Crystal & Symmetry & Case & Method & Result & observed \\
\hline
Mn2Co3NiAu2N & Fmm2, no. 42 & - & r²SCAN & electronic density of states near the Fermi level (within about 0.2 eV) 0.604 states/eV per atom; spin polarization P close to the Fermi level -30.15 %; highest spin magnetic moment among all atomic sites 3.386 μ_B & - \\
PdPtNiSi3 & Pmm2 & - & PBEsol & electronic density of states near the Fermi level (within about 0.2 eV) 0.336 states/eV per atom & - \\
AgCu2GaTe4 & I-42m, no. 121 & - & N12 & formation energy -0.1 eV per atom & - \\
PbMg5Se4Te2 & P3m1 & - & HSE06 & calculated lowest direct band-gap energy E_dir 2.234 eV; directional harmonic mean hole mass ⟨1/mh*⟩⁻¹ 0.522 m_0 & - \\
SrBi2O6 & P-31m, no. 162 & uniaxial ε_[11-20] = +3%, ε⊥ = 0 & PBEsol & median energy of optical transitions 6.388 eV; elastic strain energy 6.860 meV per atom; σ (uniaxial, tension positive) 4.873 GPa & - \\
Zr6CSb & R-3, no. 148 & - & r²SCAN & atomic volume 21 Å³/atom & - \\
GaSH & Amm2, no. 38 & - & RPA@r2SCAN & formation energy -0.3 eV per atom & - \\
Se & C2/c, no. 15 & - & SOGGA & directional harmonic mean hole mass ⟨1/mh*⟩⁻¹ 0.476 m_0 & Se (trigonal, P3121): hole mass 1.4 m_e (density-of-states) \\